Simulation summary

r²SCAN predicts that an O atom (bonded to 2 In, 1 Ga and 1 Zn; 3.40 Å from the defect) at an O vacancy holding two H (charge 0; as two H on metals; the missing O was bonded to 2 In and 2 Ga; nearest metals Ga at 1.6 Å, Ga at 1.9 Å, In at 2.9 Å, In at 3.4 Å and In at 3.5 Å) in a-InGaZnO (In:Ga:Zn = 3:2:1) (remark: not checked against measurements; a learned potential made the glass; includes a lasting rearrangement of the glass; with the core hole its sign may differ) has an O 1s binding energy shift in the initial-state approximation, relative to the O mean in the pristine film of 1.04 eV and a defect-induced initial-state shift in the O 1s binding energy of the same atom of 0.57 eV.
r²SCAN gives an O atom (bonded to 1 Ga and 2 Zn; 2.56 Å from the defect) at interstitial H (charge -1; as H on metal; nearest metals Zn at 1.6 Å, Zn at 1.8 Å, Ga at 3.2 Å, Ga at 3.4 Å and Zn at 3.5 Å) in amorphous oxide of Ga and Zn in the atomic ratio 1:2 (remark: not checked against measurements; a learned potential made the glass; usually not the lowest form at this charge; includes a lasting rearrangement of the glass; without the cell's charged background, about 0.2 eV higher per unit of positive charge; with the core hole its sign may differ) an O 1s binding energy shift in the initial-state approximation, relative to the O mean in the pristine film of -0.08 eV and a defect-induced initial-state shift in the O 1s binding energy of the same atom of -0.18 eV.
r²SCAN gives an O atom (neighbours Ga at 1.79 Å (which has 4 O), Ga at 1.84 Å (4 O), Ga at 1.93 Å (5 O); 2.23 Å from the defect) at an O vacancy (charge +2; the missing O was bonded to 3 Ga; nearest metals Ga at 2.4 Å, Ga at 2.7 Å, Ga at 2.9 Å, Ga at 3.3 Å and Ga at 3.5 Å) in amorphous In-Ga-Zn oxide (In:Ga:Zn = 1:4:1) (remark: not checked against measurements; a learned potential made the glass; without the cell's charged background, about 0.2 eV higher per unit of positive charge; with the core hole its sign may differ) an O 1s binding energy shift in the initial-state approximation, relative to the O mean in the pristine film of 0.78 eV and a defect-induced initial-state shift in the O 1s binding energy of the same atom of 0.69 eV.
r²SCAN gives an O atom (bonded to 1 Ga and 3 Zn; 3.66 Å from the defect) at an O vacancy (charge 0; the missing O was bonded to 1 In, 1 Ga and 2 Zn; nearest metals In at 1.6 Å, Ga at 1.9 Å, Zn at 2.1 Å, Zn at 2.1 Å and Zn at 3.5 Å) in a-InGaZnO (In:Ga:Zn = 1:3:6) (remark: not checked against measurements; a learned potential made the glass; with the core hole its sign may differ) an O 1s binding energy shift in the initial-state approximation, relative to the O mean in the pristine film of -0.45 eV and a defect-induced initial-state shift in the O 1s binding energy of the same atom of 0.06 eV.